As2Bi4Se3 (space group P-3m1, trigonal)
functional: rVV10
K0: 44 GPa

SrPbS2O8 (space group P-3m1)
functional: MACE-MPA-0 (machine-learned potential)
K0: 43 GPa

As2HfSn2Zr (space group P4mm, tetragonal)
functional: SevenNet-l3i5 (machine-learned potential)
K0: 111 GPa

AgCuMo6 (space group Pm-3, cubic)
functional: DFT-PBEsol
K0: 248 GPa

Mg6AuZn (space group I4/mmm)
functional: PET-OMat-S (machine-learned potential)
K0: 43 GPa

baria (space group P63/mmc, hexagonal), started as wurtzite
functional: DFT-PBEsol
K0: 63 GPa
measured: BaO (rock salt, Fm-3m): bulk modulus 73.97 GPa (296 K, adiabatic, Hill average of single-crystal constants, ultrasonic pulse)

Cd2MgO5Zn2 (space group R3m, rhombohedral)
functional: PET-MAD-S 1.6 (machine-learned potential)
K0: 121 GPa

GaGeK (space group P63/mmc, hexagonal)
functional: BEEF-vdW
K0: 25 GPa

HfZr2ScGa4Sb4 (space group Imm2)
functional: PET-OMAD-S (machine-learned potential)
K0: 84 GPa

La4O4TeS (space group Cmmm)
functional: DFT-PBEsol
K0: 76 GPa

Ge2Mo3SiTi3 (space group P-62m, hexagonal)
functional: DFT-HSE06
K0: 193 GPa

MoN5Nb4 (space group Amm2, orthorhombic)
functional: DFT-PBEsol
K0: 347 GPa

C4CaN4S4Sn (space group C2, monoclinic)
functional: PET-OMAD-S (machine-learned potential)
K0: 29 GPa

Sr2Ge (space group Fm-3m)
functional: DFT-PBEsol
K0: 30 GPa

AgHfTi (space group P4/nmm, tetragonal)
functional: DFT-PBEsol
K0: 126 GPa

BiCdF6Li (space group P3, trigonal)
functional: DFT-PBEsol
K0: 79 GPa